Simulation summary

At the BEEF-vdW (VASP) level, oxygen on Tc_ML/Pt(111) shows an adsorption energy of atomic oxygen at 1/4 monolayer coverage of -3.53 eV, an E_ads(O) from 1/4 to 1/2 ML of -3.24 eV, a differential O adsorption energy from 1/2 to 1 ML of -2.86 eV, a work-function change Δφ at 1/4 monolayer of 0.0076 eV and a wavenumber of the perpendicular mode of adsorbed O at 1/4 ML of 449 1/cm. According to PET-MAD (a learned potential), oxygen on Pt(111) at -1.5% strain has an adsorption energy of atomic oxygen at 1/4 monolayer coverage of -1.99 eV, an E_ads(O) from 1/4 to 1/2 ML of -1.21 eV, a differential O adsorption energy from 1/2 to 1 ML of 0.0665 eV and a wavenumber of the perpendicular mode of adsorbed O at 1/4 ML of 469 1/cm. At the PET-MAD (a learned potential) level, oxygen on a monolayer of Ir on Re on Ir(111) shows an adsorption energy of atomic oxygen at 1/4 monolayer coverage of -2.49 eV, an E_ads(O) from 1/4 to 1/2 ML of -2.02 eV, a differential O adsorption energy from 1/2 to 1 ML of -0.563 eV and a wavenumber of the perpendicular mode of adsorbed O at 1/4 ML of 458 1/cm. At the the mean of r2SCAN and BEEF-vdW level, oxygen chemisorbed on a one-atom-thick technetium overlayer on the (110) face of molybdenum at +6 percent strain shows an adsorption energy of atomic oxygen at 1/4 monolayer coverage of -3.68 eV, an E_ads(O) from 1/4 to 1/2 ML of -3.60 eV, a differential O adsorption energy from 1/2 to 1 ML of -2.87 eV, a wavenumber of the perpendicular mode of adsorbed O at 1/4 ML of 367 1/cm and a ΔE_swap of the top two layers with O adsorbed of -0.070 eV/atom.